- triclinic C10H24Br3HgN in P-1, no. 2: r2SCAN+rVV10 minimum H–C interatomic distance 1.09 Å, minimum N–C interatomic distance 1.51 Å, minimum Hg–Br interatomic distance 2.56 Å
- monoclinic Fe(VO)2(PO4)2 in P2_1/c, no. 14: r2SCAN+U minimum P–O interatomic distance 1.52 Å, minimum V–O interatomic distance 1.65 Å, minimum Fe–O interatomic distance 2.08 Å
- rhombohedral KLi6RuO6 in R-3m, no. 166: r²SCAN minimum Li–O interatomic distance 1.92 Å, minimum Ru–O interatomic distance 1.99 Å, minimum K–Li interatomic distance 2.94 Å
- CaPmCuSe3 in P21/m: r2SCAN+rVV10 minimum Cu–Se interatomic distance 2.48 Å, minimum Pm–Se interatomic distance 2.86 Å, minimum Ca–Se interatomic distance 2.99 Å
- triclinic Li7P3S11 in P-1, no. 2: r²SCAN minimum P–S interatomic distance 2.00 Å, minimum Li–S interatomic distance 2.38 Å
- monoclinic Pd4Cu5B in C2/m, no. 12: r²SCAN minimum Pd–B interatomic distance 2.05 Å, closest Cu–Cu contact distance 2.51 Å, minimum Pd–Cu interatomic distance 2.55 Å
- monoclinic YIrAl11 in C2/m, no. 12: r²SCAN closest Al–Al contact distance 2.58 Å, minimum Ir–Al interatomic distance 2.58 Å, minimum Y–Al interatomic distance 3.24 Å
- cubic BaSrMg2 in Fm-3m, no. 225: r²SCAN minimum Ba–Mg interatomic distance 3.71 Å, minimum Sr–Mg interatomic distance 3.71 Å
- monoclinic Rb2PbHfTe4 in P2/m, no. 10: r2SCAN+rVV10 minimum Hf–Te interatomic distance 2.89 Å, minimum Pb–Te interatomic distance 3.20 Å, minimum Rb–Te interatomic distance 3.51 Å
- AcGaOS2 in Pbcm: r²SCAN minimum Ga–O interatomic distance 1.90 Å, minimum Ga–S interatomic distance 2.21 Å, minimum Ac–O interatomic distance 2.60 Å
- monoclinic Na3La2TmTe6 in C2/m, no. 12: r2SCAN+rVV10 minimum Tm–Te interatomic distance 3.07 Å, minimum Na–Te interatomic distance 3.20 Å, minimum La–Te interatomic distance 3.21 Å
- monoclinic AgIn5S8 in C2, no. 5: r2SCAN+rVV10 minimum In–S interatomic distance 2.43 Å, minimum Ag–S interatomic distance 2.52 Å
- cubic Cs4PbU3S12 in Im-3m, no. 229: r2SCAN+rVV10 minimum U–S interatomic distance 2.43 Å, minimum Pb–S interatomic distance 2.82 Å, minimum Cs–S interatomic distance 3.71 Å
- rhombohedral Na4La3BiS8 in R-3m, no. 166: r2SCAN+rVV10 minimum Bi–S interatomic distance 2.85 Å, minimum La–S interatomic distance 2.87 Å, minimum Na–S interatomic distance 2.94 Å
- trigonal LaYNpO6 in P-31c, no. 163: r2SCAN+U minimum Np–O interatomic distance 2.07 Å, minimum Y–O interatomic distance 2.26 Å, minimum La–O interatomic distance 2.47 Å
- triclinic C10H12O4 in P-1, no. 2: r2SCAN+rVV10 minimum C–H interatomic distance 1.08 Å, minimum C–O interatomic distance 1.22 Å
- Mn3SnGe2 in P6/mmm: r²SCAN minimum Mn–Ge interatomic distance 2.54 Å, minimum Mn–Sn interatomic distance 2.72 Å
- monoclinic Y6Ir2Te3Se in C2/m, no. 12: r2SCAN+rVV10 minimum Y–Ir interatomic distance 2.71 Å, minimum Y–Se interatomic distance 2.92 Å, minimum Y–Te interatomic distance 3.09 Å
- Sc2NiZn16 in R3m: r²SCAN closest Zn–Zn contact distance 2.48 Å, minimum Ni–Zn interatomic distance 2.52 Å, minimum Sc–Ni interatomic distance 2.91 Å, minimum Sc–Zn interatomic distance 3.03 Å
- La2In5Bi5 in C2/m: r2SCAN+rVV10 closest In–In contact distance 2.93 Å, minimum In–Bi interatomic distance 3.07 Å, minimum La–In interatomic distance 3.33 Å, minimum La–Bi interatomic distance 3.38 Å
- tetragonal Rh2NbGa in I4/mmm, no. 139: r²SCAN minimum Rh–Ga interatomic distance 2.72 Å, minimum Rh–Nb interatomic distance 2.72 Å
- hexagonal YPt2Zn3 in P6/mmm, no. 191: r²SCAN minimum Pt–Zn interatomic distance 2.61 Å, minimum Y–Pt interatomic distance 3.04 Å
- orthorhombic CuAgAuZn2 in Cmcm, no. 63: r²SCAN minimum Cu–Zn interatomic distance 2.65 Å, minimum Au–Zn interatomic distance 2.67 Å, minimum Ag–Zn interatomic distance 2.74 Å
- orthorhombic Ba2Ni5Ga4 in Fmmm, no. 69: r²SCAN minimum Ni–Ga interatomic distance 2.40 Å, minimum Ba–Ga interatomic distance 3.27 Å
- Au14ZnSn in P4/mmm: r²SCAN closest Au–Au contact distance 2.87 Å, minimum Au–Zn interatomic distance 2.88 Å, minimum Au–Sn interatomic distance 2.93 Å
- LaMg3Al8 in P3m1: r²SCAN closest Al–Al contact distance 2.66 Å, minimum Mg–Al interatomic distance 3.07 Å, closest Mg–Mg contact distance 3.14 Å, minimum La–Al interatomic distance 3.21 Å
- trigonal Cs3MgCd2Cl9 in P-3m1, no. 164: r2SCAN+rVV10 minimum Mg–Cl interatomic distance 2.51 Å, minimum Cd–Cl interatomic distance 2.61 Å, minimum Cs–Cl interatomic distance 3.64 Å
- MgNbN2 in I41/amd: r²SCAN minimum Mg–N interatomic distance 2.15 Å, minimum Nb–N interatomic distance 2.15 Å
- hexagonal LaAgCd in P-6m2, no. 187: r²SCAN minimum Ag–Cd interatomic distance 2.87 Å, minimum La–Ag interatomic distance 3.38 Å
- monoclinic C8H7ClFNO in Cc, no. 9: r2SCAN+rVV10 minimum H–N interatomic distance 1.03 Å, minimum C–H interatomic distance 1.08 Å, minimum C–O interatomic distance 1.23 Å, minimum C–F interatomic distance 1.35 Å, closest C–C contact distance 1.38 Å, minimum C–Cl interatomic distance 1.77 Å
- BaW6O18 in P6mm: r2SCAN+U minimum W–O interatomic distance 1.88 Å, minimum Ba–O interatomic distance 2.92 Å
- monoclinic Sc4GaTe2Se in P2/m, no. 10: r²SCAN minimum Sc–Ga interatomic distance 2.67 Å, minimum Sc–Se interatomic distance 2.77 Å, minimum Sc–Te interatomic distance 2.93 Å